Calculated properties

PET-OMat-S (machine-learned potential) gives silver replacing nickel (next to 3 Al, 1 Cu, 3 Ni and 4 Ti) in Ti2Ni3CuAl2 (P3m1, no. 156) (1 in 12) a substitution energy of 1.4 eV.
optPBE-vdW gives tungsten replacing titanium in Mg2TiPd9 (P4/mmm, no. 123) (1 in 4) (remark: doubtful) a substitution energy of 1.9 eV.